Formula	Space group	Case	Method	Remark	Result
barium cobalt germanide (BaCo2Ge2)	I4/mmm	neutral Co vacancy, in the cobalt-rich limit	r2SCAN	-	formation energy E_f 0.5 eV
Sc3InN0.25C0.75	Pm-3m	random alloy	r2SCAN	-	mixing enthalpy ΔH_mix -6.4 meV atom⁻¹; ΔH_mix/[x(1 − x)] -0.171 eV per shared site; D_calc 4.71 g/cc; excess volume over the linear Vegard interpolation between end members 0.0 %
sodium cadmium uranium nitride (Na4CdU3N8)	R-3m	substitutional Li impurity at the Cd site, in equilibrium with the host's decomposition products	r2SCAN with HSE06 band edges	-	formation energy in the 0 charge state with the Fermi level at the valence band maximum 0.98 eV; formation energy in the -1 charge state with the Fermi level at the valence band maximum 1.02 eV
alphaII-VO(PO4)	-	substitutional C impurity at the O site, 2c (0.25, 0.25, 0.75)	r2SCAN+rVV10 with HSE06 band edges	-	unpaired electron count at charge +4 0.00; unpaired electron count at charge +3 1; unpaired electron count at charge -1 1
ferroelectric orthorhombic ZrO2	-	substitutional Al impurity at the Zr site	r2SCAN with HSE06 band edges	further charges may be stable	zero-phonon energy for electron capture at a centre of charge 0 4.36 eV; relaxation energy for electron capture in charge state 0 1.28 eV; average vibrational quantum for electron capture by a centre of charge 0 56 meV; lower limit of the Huang-Rhys parameter for electron capture at q = 0 22.9; classical activation energy for non-radiative electron capture by a centre of charge 0 1.85 eV; emission peak energy for radiative electron capture in charge state 0 3.08 eV
TiRh3	Pm-3m	(110) surface, ending in half a plane of Rh over TiRh	r2SCAN	-	specific surface energy 2.6 J/m2
calcium magnesium fluoride (CaMg2F6)	C2/m	(20-1) surface plane, F termination above Mg, from the bulk band edges	r2SCAN	-	VBM depth below vacuum 9.2 eV
strontium scandium aluminum oxide (Sr6Sc2Al4O15)	C2	(201) surface plane, half a plane of SrO termination above SrAlO	r2SCAN	-	outward relaxation of surface Sr atoms relative to the slab center -0.03 Å; outward relaxation of surface O atoms relative to the slab center -0.03 Å
B2 C2 Mg1	Cmce	substitutional Si impurity at the B site, Wyckoff 8e, fractional coordinates (0.25, 0.09, 0.25), defect formation energy minimized over allowed chemical potentials	r2SCAN with HSE06 band edges	further charges may be stable	ΔHf (EF = E_VBM + Eg/2) 1.83 eV
zinc-blende InP	F-43m	C on P's site next to C on P's site	r2SCAN	-	(2+/2−) defect level above the top of the valence band 0.51 eV
tetragonal SrTiO3	-	He hopping between interstitial positions, q=0	r2SCAN	-	barrier to long-range migration in three dimensions 0.83 eV
pyrite-type ZnSe2	Pa-3	(110) surface, ending in Se over Zn (out of Zn2Se2) and Se, from the bulk band edges	r2SCAN	-	electron affinity χ 4.2 eV